Calculated properties

ZrMn6AlSn5 in No. 187 | PET-OMat-S (machine-learned potential) | incompressibility 90 GPa
MgBeSnPbP4 in No. 82 | r²SCAN | incompressibility 66 GPa
Ti6WO12 in R-3 | MACE-MPA-0 (machine-learned potential) | incompressibility 181 GPa
Ca3Ni7Si2 in No. 166 | GGA-PBEsol | incompressibility 112 GPa
AgGaTe2 in I-42d | MACE-MPA-0 (machine-learned potential) | incompressibility 37 GPa; vs experiment: bulk modulus 35.7 GPa (chalcopyrite)
Ca3Bi3As2PS3 in Cm | GGA-PBEsol | incompressibility 58 GPa
HfZrTi2As2 in No. 63 | GGA-PBEsol | incompressibility 152 GPa
Zn2Mg2S3Se in Pmm2 | r²SCAN | incompressibility 65 GPa